## CsYMnSe3 [Cmcm, #63]
r2SCAN+rVV10 results
hole mass (along b): 2.5 m_e
hole mass (along c): 4.8 m_e
hole mass (along a): 5.7 m_e

## Ba2Co3F10 [C2/m, #12]
r2SCAN+U shifted to the HSE06 gap results
refractive index at long wavelengths: 1.56
electronic permittivity: 2.44
refractive index at 589 nm: 1.57
birefringence at long wavelengths: 0.007
birefringence at 589 nm: 0.007
Abbe number: 76

## KPt4Ge4 [I422, #97]
DFT-r2SCAN results
electrons per atom (filled shells, K 3p): 6.0
band centre from the Fermi level (filled shells, K 3p): -14.61 eV
electrons per atom (filled shells, Pt 5d): 9.0
band centre from the Fermi level (filled shells, Pt 5d): -3.83 eV
electrons per atom (filled shells, Ge 4s): 1.5
band centre from the Fermi level (filled shells, Ge 4s): -9.40 eV

## Sr8Mg2Au [C2/m, #12]
DFT-r2SCAN results
nearest neighbours (Sr–Au): 3.15 Å
nearest neighbours (Sr–Mg): 3.57 Å

## LaZn9In2 [R-3m, #166]
DFT-r2SCAN results
reflectance (450 nm): 75 %
reflectance (550 nm): 77 %
reflectance (633 nm): 76 %
reflectance (650 nm): 76 %

## ScPd2Zn2 [C2/m, #12]
DFT-r2SCAN results
wavelength (dip in reflectance): 410 nm
reflectance (dip in reflectance): 39 %

## Y3Fe4CmO12 [Pm]
r2SCAN+U results
energy above hull: 3 meV/atom
density: 6.75 g/cm³
net moment: 7 μB per formula unit
formation energy with spin-orbit coupling: -2.826 eV/atom

## C30H34O8 [C2, #5]
r2SCAN+rVV10 results
distance to the next valence band: 0.02 eV

## Y2ZrIr4Ga3 [P-4m2]
DFT-r2SCAN results
field gradient Vzz (Y): 0.91 ×10²¹ V/m²
field gradient's asymmetry (Y): 0.29
field gradient Vzz (Zr): 2.86 ×10²¹ V/m²
field gradient's asymmetry (Zr): 0.00
quadrupole coupling size (Zr): 12.2 MHz
highest NQR line (Zr): 3.65 MHz

## LaAs2P [Pm, #6]
DFT-r2SCAN results
colour CIELAB (L*): 71
colour CIELAB (a*): 0.00
colour CIELAB (b*): 0.00
colour CIELAB (C*): 0.00

## Rb3LiPu2O6 [C2/m, #12]
r2SCAN+U results
mean Bader charge (Rb): 0.82 e
mean Bader charge (Li): 0.91 e
mean Bader charge (Pu): 2.36 e
mean Bader charge (O): -1.35 e

## Ca2PdSn3 [Cm]
DFT-r2SCAN results
states at Fermi level with spin-orbit coupling: 0.36 per eV per atom

## Bi2ZnVO6 [Cm, #8]
r2SCAN+U results
distance to the next valence band of its spin: 0.89 eV

## Rb4SrCl6 [R-3c, #167]
r2SCAN+rVV10 results
nearest neighbours (Sr–Cl): 2.85 Å
nearest neighbours (Rb–Cl): 3.25 Å

## Nb2VB6 [P6/mmm, #191]
DFT-r2SCAN results
mean Bader basin volume (Nb): 11.2 Å³
mean Bader basin volume (V): 8.7 Å³
mean Bader basin volume (B): 8.1 Å³

## Tl2NpSnS4 [P2/m, #10]
r2SCAN+rVV10 results
mean electron effective mass: 4.30 m_e